DFT results

monoclinic Ag<sub>2</sub>Ga<sub>2</sub>GeO<sub>6</sub> (space group No. 12) (under 12 GPa pressure) was studied in HSE06, where its calculated min. direct gap equals 2.737 eV.
half-Heusler PdSnTi was studied in r²SCAN (remark: without LO-TO splitting), where its top zone-centre optical mode equals 219 cm⁻¹.
tetragonal CoFe<sub>3</sub>Mn<sub>2</sub> (space group No. 123) (under 10 GPa pressure) was studied in BEEF-vdW (remark: doubtful), where its V/N equals 10.6 Å³/atom.
tetragonal AlN<sub>3</sub>Sc<sub>2</sub> (space group No. 139) (-1% biaxial strain parallel to (001)) was studied in MACE-MPA-0 (machine-learned potential), where its V/N equals 10.6 Å³/atom.